Calculated properties

crystal & space group & case & method & remark & ΔE_sub [eV] \\
\hline
Ni2La2GeSi & P4mm, No. 99 & Ga on the Si site (Ga_Si), 1 out of 4 & r²SCAN+rVV10 & - & 0.43 \\
Au & Im-3m & Ca substituting for Au, 1 in 32 & SOGGA & - & -1.63 \\
AlPt9Nb2 & P4/mmm, No. 123 & Au on the Pt site (Au_Pt) (site 3 of 4), 1 out of 18 & r²SCAN+D3(BJ) & - & 1.46 \\
SnZn5Y6 & C2/m, No. 12 & Ni on the Zn site (Ni_Zn) (site 2 of 3), 1 out of 10 & DFT (r2SCAN) & - & 0.24 \\
TaW2SnS8 & - & P substituting for S (next to 3 W) in a sheet, 1 in 32 & r²SCAN+SOC & doubtful: it includes the strain energy of another functional's geometry & 1.59 \\
IrRb2CsO4 & I-4m2, No. 119 & F on the O site (F_O), 1 out of 16 & DFT-PBEsol & - & -1.88 \\
pyrite-type PbO2 & Pa-3, No. 205 & Sn on the Pb site (Sn_Pb), 1 out of 16 & DFT (r2SCAN) & - & -2.42 \\
TlLi2 & Cmcm, No. 63 & Ag on the Tl site (Ag_Tl), 1 out of 12 & MS-PBEl & doubtful: it includes the strain energy of another functional's geometry & 0.36 \\
rock-salt PbTe & Fm-3m & Ru substituting for Pb, 1 in 16 & AM05 & doubtful & 3.04 \\
Sc4CoAl3 & P4/mmm & Ru substituting for Co, 1 in 4 & PET-OMat-S (machine-learned potential) & doubtful: it relaxed to a cell whose proportions differ from the given one's by over 8% & -0.53 \\
rhombohedral BaBiO3 & R-3 & Lu substituting for Ba, 1 in 6 & PET-OMAD-S (machine-learned potential) & - & 0.32 \\
Ba2CuO3 & Immm & Pt substituting for Cu, 1 in 5 & DFT-PBEsol & - & -0.20 \\
Pt5MgAs & P4/mmm, No. 123 & Si on the As site (Si_As), 1 out of 4 & DFT (r2SCAN) & - & -1.09 \\
anticotunnite Mg2Si & - & Al on the Si site (Al_Si), 1 out of 16 & DFT (LDA) & doubtful: it includes the strain energy of another functional's geometry & 0.91 \\
reidite (ZrSiO4) & I41/a & C substituting for O, 1 in 16 & r²SCAN+rVV10 & - & 8.74 \\
Ruddlesden-Popper Zn2K3F7 & - & Sr on the K site (Sr_K) (12-fold site), 1 out of 6 & vdW-DF-cx & doubtful: it includes the strain energy of another functional's geometry & -0.22 \\
GaTi3C & C2/m, No. 12 & Ta on the Ti site (Ta_Ti) (next to 1 C), 1 out of 18 & DFT-PBEsol & - & 0.29 \\
Ca2Na2C3O9 & Amm2, No. 38 & Ge on the C site (Ge_C) (site 1 of 2), 1 out of 6 & hybrid DFT (HSE06) & doubtful & 1.83 \\
AlIn5As4Sb2 & P1, No. 1 & Se on the Sb site (Se_Sb) (next to 1 Al and 3 In), 1 out of 4 & r²SCAN+SOC & doubtful: it includes the strain energy of another functional's geometry & -0.35 \\
CdZn7Te8 & P3m1 & Al substituting for Zn (site 5 of 7), 1 in 21 & DFT-PBEsol & - & 1.17 \\
M-type TaLuO4 & C2/c, No. 15 & Re on the Lu site (Re_Lu), 1 out of 4 & mBEEF & doubtful: it includes the strain energy of another functional's geometry & 10.72 \\
Ga5In4Zn & P1, No. 1 & Ge on the Ga site (Ge_Ga) (site 2 of 5), 1 out of 15 & DFT (r2SCAN) & doubtful & 0.23 \\
Pt9AlSn2 & P4/mmm & Zn substituting for Pt (site 3 of 4), 1 in 36 & r²SCAN+rVV10 & doubtful: it includes the strain energy of another functional's geometry & -0.05 \\
MoBaO4 & C2/c, No. 15 & As on the Mo site (As_Mo), 1 out of 4 & DFT (LDA) & doubtful: it includes the strain energy of another functional's geometry & 5.53 \\
SrAl2Te4 & Cccm & Si substituting for Al, 1 in 8 & DFT-PBEsol & - & 1.67 \\
ScY12La3 & P4/mmm, No. 123 & Gd on the La site (Gd_La) (site 2 of 2), 1 out of 6 & PET-OMat-S (machine-learned potential) & - & -0.04 \\
In5Se6 & C2/m, No. 12 & Ga on the In site (Ga_In) (site 2 of 3), 1 out of 15 & TM & doubtful: it includes the strain energy of another functional's geometry & 0.28 \\
Y2Pt4Ga3Si & P-4m2 & As substituting for Si, 1 in 4 & DFT (r2SCAN) & - & 0.59 \\
Cu2HgSnTe4 & I-42m & Ru substituting for Sn, 1 in 4 & hybrid DFT (HSE06) & doubtful: it includes the strain energy of another functional's geometry & 1.42 \\
Al4NPAs2 & Pmm2, No. 25 & O on the N site (O_N), 1 out of 4 & DFT-PBEsol & - & -2.49 \\
L12 Rh3Ta & - & Cd on the Ta site (Cd_Ta), 1 out of 8 & DFT (r2SCAN) & doubtful & 2.51 \\
Sn3NbS7Se & P3m1, No. 156 & Bi on the Sn site (Bi_Sn) (site 3 of 3), 1 out of 9 & r²SCAN+SOC & doubtful: it includes the strain energy of another functional's geometry & 1.79 \\